DFT results

crystal  system  theory  remark  result
adsorbate-free rutile-type TiO$_{2}$(110)  ordered monolayer of the sulfonic acid C12H26O3S (R-SO3H → RSO3* + H*, R = dodecyl, H* on a surface anion)  BEEF-vdW on rev-vdW-DF2 geometries  this kind of calculation missed its lab check; sensitive to the slab's thickness; at one density or more, not every molecule is bonded to the surface; at one density or more, protons moved, so the layer isn't quite the equation's product  most stable coverage by energy per molecule (among 2.61, 3.49 and 5.23) 2.61 molecules/nm²
clean Al(111)  ordered monolayer of the carboxylic acid C7H5F9O2 (R-COOH → RCOO* + ½ H2, R = 1H,1H,2H,2H-perfluorohexyl)  r2SCAN+rVV10 on rev-vdW-DF2 geometries  this kind of calculation missed its lab check  most stable coverage by energy per molecule (among 2.42, 2.9 and 3.63) 3.63 molecules/nm²
clean Ag(111)  ordered monolayer of the amine C18H39N (R-NH2 → RNH2*, R = octadecyl)  r2SCAN+rVV10 on rev-vdW-DF2 geometries  this kind of calculation missed its lab check; at one density or more, not every molecule is bonded to the surface  most stable coverage by energy per molecule (among 3.97, 4.63 and 5.56) 5.56 molecules/nm²
bare monoclinic HfO2(001)  ordered monolayer of the thiol C11H22S (R-SH → RS* + H*, R = undec-10-enyl, H* on a surface anion)  r2SCAN+rVV10 on rev-vdW-DF2 geometries  this kind of calculation missed its lab check; at one density or more, includes a rearrangement of the surface  most favorable packing density by energy per molecule (2.53 or 3.79) 2.53 molecules/nm²
unpassivated (10$\bar{1}$0) face of wurtzite ZnO  ordered monolayer of the carboxylic acid C13H26O2 (R-COOH → RCOO* + H*, R = dodecyl, H* on a surface anion)  optB88-vdW on rev-vdW-DF2 geometries  this kind of calculation missed its lab check  most stable coverage by energy per molecule (among 2.98, 3.98 and 4.47) 2.98 molecules/nm²
clean Cu(100)  ordered monolayer of the sulfonic acid C4H10O3S (R-SO3H → RSO3* + ½ H2, R = butyl)  rev-vdW-DF2  this kind of calculation missed its lab check  most stable coverage by energy per molecule (among 3.94, 4.51 and 5.26) 4.51 molecules/nm²
adsorbate-free RuAl(110)  ordered monolayer of the carboxylic acid C3H6O2 (R-COOH → RCOO* + ½ H2, R = ethyl)  r2SCAN+rVV10 on rev-vdW-DF2 geometries  this kind of calculation missed its lab check; r2SCAN+rVV10's magnetism here may be an artefact  most stable coverage by energy per molecule (among 3.19, 3.99 and 5.32) 5.32 molecules/nm²
(110)-oriented silicon passivated with one hydrogen atom on each topmost atom  ordered monolayer of the alkyne C6H10 (Si-H* + R-C≡CH → Si-CH=CHR*, R = butyl)  rev-vdW-DF2  this kind of calculation missed its lab check  most favorable packing density by energy per molecule (3.19 or 4.79) 3.19 molecules/nm²